DFT results

Diffusion of interstitial Li in zinc-blende GaP (path: the lowest for long-range travel, charge +1) was studied in HSE06 (remark: not checked against measurements), where its ΔP_min, lowest principal value of the transition-state elastic dipole tensor less the orientational average of the ground-state one (P > 0 for expansion) equals -0.9 eV, its middle principal value of the elastic dipole difference between the transition state and the orientational average of the ground state, positive for expansion equals 2.1 eV and its highest principal value of the activation elastic dipole tensor (saddle point minus orientation-averaged ground state, positive for expansion) equals 2.1 eV.
Within CCSD(T)//PBE0-D3(BJ), the gas-phase reaction WCl5I → WCl5 + I (remark: spin-orbit coupling is treated only roughly) is found to have a BDE_298 of 63.7 kJ mol⁻¹.